Simulation summary

When adsorbed atomic F on the (111) surface of Al [Fm-3m] (unreconstructed stepped (332) slab, type-B close-packed step edge with a triangular microfacet, terraces 13.1 Å across, 8.5 Å of step per F atom) is calculated with RPBE on rescaled PBEsol geometries (remark: the same calculation in r2SCAN+rVV10 missed its lab check), the E$_{terrace}$ − E$_{step}$ (total energies at the most stable site of each kind, positive if the step is preferred) is 0.37 eV, the change in step energy per unit length on moving F from the terrace to the step is -43 meV/Å, the log10 enrichment factor of the preferred step site over the preferred terrace site from dilute-limit Boltzmann statistics at 25 °C is 6.3, the log10 enrichment factor of the preferred step site over the preferred terrace site from dilute-limit Boltzmann statistics at 200 °C is 3.9 and the log10 enrichment factor of the preferred step site over the preferred terrace site from dilute-limit Boltzmann statistics at 400 °C is 2.8.